Task: estimate the HSE06 hybrid DFT result for Sn₅PbSiO₈ (space group P4̄m2) (mid pair) (remark: doubtful: the cells may differ in a second way, such as a distortion that only some of them made, so their differences needn't come from the stated change).
Answer: energy of the pair relative to the two isolated defects 0.044 eV

Q: What does HSE06 hybrid DFT give for a vanadium atom occupying a titanium lattice site (site 1 of 3) in ZrTi₃Pt₄Si₄ (space group Pm) (1 out of 6) (remark: doubtful: it includes the strain energy of another functional's geometry)?
A: The ΔE_sub is 0.67 eV.

Task: estimate the DFT (PBEsol) result for IrRhZnAl (space group P4̄3m).
Answer: electronic density of states near the Fermi level (within about 0.4 eV) 0.314 states/eV per atom, G_VRH 114.6 GPa, Young's modulus E in the Hill approximation 294.0 GPa, single-crystal elastic constant C11 350.2 GPa, single-crystal elastic constant C12 163.1 GPa and single-crystal elastic constant C44 131.2 GPa

Task: estimate the r2SCAN meta-GGA result for the Ru₃CoAl₄(100) surface (space group I4/mmm) (10.4 Å thick).
Answer: workfunction 4.79 eV

Task: estimate the TM result for the point defect C_B in HfV₂B₆ (space group P3̄1m) (1 out of 18).
Answer: electronic density of states near the Fermi level (within about 0.4 eV) 0.458 states/eV per atom

Q: What does HISS give for the CaScAu₄(101) surface (space group P4/mmm) (13.3 Å thick)?
A: The electronic density of states near the Fermi level (within about 0.2 eV) is 0.399 states/eV per atom.

Task: estimate the HSE06 hybrid DFT result for SnGe₃Se₃Te (space group Amm2).
Answer: average volume per atom 25.0 Å³ per atom

Q: What does MACE-MPA-0 (machine-learned potential) give for gallium tantalate (space group Pbcn)?
A: The average volume per atom is 10.9 Å³ per atom.

Task: estimate the r2SCAN meta-GGA result for Cs₄CuAgAs₂ (space group C2/m).
Answer: vt (polycrystal) 1.081 km s⁻¹ and Debye temperature from elastic constants 109.5 K

Q: What does DFT (PBEsol) give for CaRhNiSi2 (space group I-4m2)?
A: The lowest zone-center optical phonon frequency (negative if imaginary) is 174.8 cm^-1.

Q: What does r2SCAN meta-GGA give for the point defect Bi_W in WMnFe₄ (space group F4̄3m) (1 out of 4)?
A: The electronic density of states near the Fermi level (within about 0.4 eV) is 0.548 states/eV per atom, the DOS spin polarization near EF is -5.36 %, the M_tot per cell is 49.81 μB and the maximum spin magnetic moment on a single atom is 3.602 μB.

Q: What does r2SCAN meta-GGA give for the Cd₂SeTe(010) surface (space group Pmn2₁) (8.9 Å thick)?
A: The computed minimum direct energy gap is 1.702 eV.

Task: estimate the BEEF-vdW result for BeAg2SnS4 (space group I-4).
Answer: electron effective mass m* 0.19 m_e

Q: What does HSE06 hybrid DFT give for Ba₃Sr₃SnPb₂Ge₃ (space group C2) (remark: doubtful: it includes the strain energy of another functional's geometry)?
A: The formation enthalpy is -0.65 eV atom⁻¹.

Q: What does r²SCAN+rVV10 give for the point defect Sb_Se (site 2 of 2) in a sheet of Mo₄S₅Se₂Te (1 out of 8)?
A: The M_tot per cell is 1 μB and the maximum spin magnetic moment on a single atom is 0.210 μB.

Q: What does r²SCAN+SOC give for the point defect Zr_Hf (8-fold site) in Hf₅In₃ (space group P6₃/mcm) (1 out of 20)?
A: The electronic density of states near the Fermi level (within about 0.4 eV) is 0.769 states/eV per atom.